* cubic lead diselenide(110) surface (Pa-3, no. 205), 10.1 Å film: HSE12 calculated minimum direct energy gap 1.753 eV
* tetragonal CuPt₂Y(100) surface (I4/mmm, no. 139), 4.1 Å film: r2SCAN+SOC work function φ 3.72 eV